First-principles data

Within PBEsol, tin at the indium position (next to 1 As and 5 Sb) in In7As3Sb4 (space group C2/m, No. 12) (substituted fraction x = 1/21) is found to have an energy of substitution of -0.04 eV.
Within PBEsol, iron at the zirconium position (12-fold site) in Zr5Te4 (space group I4/m, No. 87) (substituted fraction x = 1/15) is found to have an energy of substitution of 1.43 eV.
Within r2SCAN, gallium at the zinc position (site 4 of 5) in MgZn5S4Se2 (space group Cm, No. 8) (substituted fraction x = 1/10) is found to have an energy of substitution of 1.76 eV.
Palladium at the niobium position in NbS (space group P3m1, No. 156) (substituted fraction x = 1/18) was studied in r2SCAN+SOC (remark: doubtful: it includes the strain energy of another functional's geometry), where its energy of substitution equals 0.94 eV.
Within PBEsol, iron at the silicon position in ilmenite-type MgSiO3 (substituted fraction x = 1/14) (remark: doubtful) is found to have an energy of substitution of 4.83 eV.
Oxygen at the carbon position in Hf3CSb (space group Cmcm, No. 63) (substituted fraction x = 1/6) was studied in rMS-RPBEl (remark: doubtful: it includes the strain energy of another functional's geometry), where its energy of substitution equals -2.09 eV.
Li substituting for Cu in TaCo4Cu (space group F-43m) (1 in 4) was studied in LDA (remark: doubtful: it includes the strain energy of another functional's geometry), where its energy of substitution equals 0.01 eV.
Se substituting for As in SrAsH (space group P21/m) (1 in 16) was studied in HSE06 (remark: doubtful: it includes the strain energy of another functional's geometry), where its energy of substitution equals 0.07 eV.
Hafnium at the zirconium position (13-fold site) in Zr6CoSn2 (space group P-62m, No. 189) (substituted fraction x = 1/18) was studied in WC (remark: doubtful: it includes the strain energy of another functional's geometry), where its energy of substitution equals 0.21 eV.
Selenium at the tellurium position (next to 2 Hg and 2 Mg) in MgHg2Te3 (space group Cm, No. 8) (substituted fraction x = 1/18) was studied in PBEsol, where its energy of substitution equals -0.39 eV.
Within r2SCAN, phosphorus at the nitrogen position (site 4 of 8) in YSc6GaN8 (space group Pmm2, No. 25) (substituted fraction x = 1/16) is found to have an energy of substitution of 3.58 eV.
Nitrogen at the carbon position in SnSi3CGe3 (space group Pmm2, No. 25) (substituted fraction x = 1/4) was studied in HSE06 (remark: doubtful: it includes the strain energy of another functional's geometry), where its energy of substitution equals -1.55 eV.
Cadmium at the gold position (6-fold site) in Ca2Au9Sn (space group C2/m, No. 12) (substituted fraction x = 1/27) was studied in optB88-vdW (remark: doubtful: it includes the strain energy of another functional's geometry), where its energy of substitution equals 0.35 eV.
Beryllium at the silver position in chalcopyrite AgGaTe2 (substituted fraction x = 1/8) was studied in r2SCAN+SOC (remark: doubtful), where its energy of substitution equals 0.75 eV.
Platinum at the titanium position in ramsdellite-type TiO2 (substituted fraction x = 1/8) was studied in vdW-DF3-opt1, where its energy of substitution equals 8.16 eV.
Gold at the copper position in PtCuZn3 (space group C2/c, No. 15) (substituted fraction x = 1/6) was studied in vdW-DF2 (remark: doubtful: it includes the strain energy of another functional's geometry), where its energy of substitution equals 0.05 eV.
Oxygen at the sulfur position in CaAg2GaS4 (space group I-42m, No. 121) (substituted fraction x = 1/16) was studied in HSE06, where its energy of substitution equals -0.94 eV.
Within PBEsol+D3(BJ), indium at the zinc position (3-fold site) in CdZnSiO4 (space group Cm, No. 8) (substituted fraction x = 1/4) (remark: doubtful: it includes the strain energy of another functional's geometry) is found to have an energy of substitution of 1.63 eV.
I substituting for S (5-fold site) in SrCuInS3 (space group Cmcm) (1 in 18) was studied in r2SCAN+SOC (remark: doubtful: it includes the strain energy of another functional's geometry), where its energy of substitution equals 1.11 eV.
Ge substituting for Ti in Ti3AlC (space group Pm-3m) (1 in 24) was studied in PBEsol, where its energy of substitution equals 2.75 eV.
Bismuth at the mercury position in AgHg2GaSe4 (space group I-42m, No. 121) (substituted fraction x = 1/8) was studied in HSE06 (remark: doubtful: it includes the strain energy of another functional's geometry), where its energy of substitution equals 1.44 eV.
Gallium at the germanium position (next to 2 Ge and 6 Sc) in ScGe2 (space group Cmcm, No. 63) (substituted fraction x = 1/36) was studied in HSE06, where its energy of substitution equals 0.34 eV.
Within r2SCAN, selenium at the tellurium position in TeO2 (space group C2/c, No. 15) (substituted fraction x = 1/8) (remark: doubtful: it includes the strain energy of another functional's geometry) is found to have an energy of substitution of 1.35 eV.
Lanthanum at the potassium position in MgZn2-type KAg2 (substituted fraction x = 1/12) was studied in PBEsol (remark: doubtful), where its energy of substitution equals -0.67 eV.